With RPA@PBEsol//r²SCAN+rVV10, we obtain for adsorbed TiCl4 on a fluorinated α-Al2O3 (0001) surface carrying 15.3 bridging F atoms per nm² (coverage 0.73 per nm², intact) (remark: not checked against measurements) an Ead (negative values indicate attraction to the surface) of -0.24 eV.
Calculations on EtNH2 adsorbed on bare C54-TiSi2(001) (coverage 0.64 per nm², intact) with r²SCAN+rVV10 (remark: not checked against measurements; the thin slab distorts; the surface is metastable, as it has a lower form) yield an Ead (negative values indicate attraction to the surface) of -1.55 eV.